DFT results

1. MgV2Cl6 [C2/m]: HSE calculated minimum vertical gap between the valence and conduction bands 4.36 eV
2. GdGaF6 [R-3]: HSE calculated minimum vertical gap between the valence and conduction bands 9.11 eV
3. Li3Pr2(BO3)3 [P21/c]: r²SCAN (remark: 4f levels left out) calculated minimum vertical gap between the valence and conduction bands 5.27 eV
4. Ca2NbWO6 [P21/c]: HSE calculated minimum vertical gap between the valence and conduction bands 1.41 eV
5. TlAg2SbCl6 [R-3]: HSE calculated minimum vertical gap between the valence and conduction bands 3.40 eV, calculated band gap with SOC 3.07 eV, calculated direct gap E_g,dir with spin-orbit coupling included 3.07 eV
6. TlAg2AlSe4 [I-4]: HSE calculated minimum vertical gap between the valence and conduction bands 1.02 eV, calculated band gap with SOC 0.95 eV, calculated direct gap E_g,dir with spin-orbit coupling included 0.95 eV
7. UHCl2 [P63/mmc]: HSE calculated minimum vertical gap between the valence and conduction bands 2.70 eV
8. VSbS4 [C2/m]: HSE calculated minimum vertical gap between the valence and conduction bands 1.21 eV, calculated band gap with SOC 1.21 eV
9. Li2ZrCl6 [R-3]: r2SCAN+rVV10 calculated minimum vertical gap between the valence and conduction bands 4.03 eV
10. RbF·2H2O [Pmc21]: HSE calculated minimum vertical gap between the valence and conduction bands 7.30 eV, calculated band gap with SOC 7.09 eV
11. V3O5F [P-1]: HSE calculated minimum vertical gap between the valence and conduction bands 1.71 eV
12. C34H31NO2 [P1]: HSE calculated minimum vertical gap between the valence and conduction bands 4.93 eV, calculated band gap with SOC 4.91 eV